Computed values

## HfO2 (hafnium dioxide) (space group No. 29), (Ti_Hf–O_i) defect complex, charge +1, spin 1/2, about C1 symmetry, nucleus: O with 1 O at 1.31 Å, 1 Ti at 2.16 Å and 1 Hf at 2.22 Å, part of the defect and with the most spin
DD-PBE0 on HSE06 geometries results
remark: this charge is never the stable one; the electron may be partly the host's own
a_iso(¹⁷O): -39.9 MHz
A_dip(¹⁷O) (A∥ = A_iso + 2A_dip): -88.4 MHz
net spin within the atom's Voronoi cell: 0.491 electrons

## sapphire (aluminium oxide), Ir_Al center, charge -1, spin 1/2, about C1 symmetry, nucleus: O with 3 Al at 1.77 to 1.89 Å and 1 Ir at 2.20 Å, 2.2 Å from the atom with the most spin
r²SCAN on HSE06 geometries results
remark: in a test radical the isotropic part was over 25% off the all-electron value
a_iso(¹⁷O): -110 MHz
A_dip(¹⁷O) (A∥ = A_iso + 2A_dip): -17.1 MHz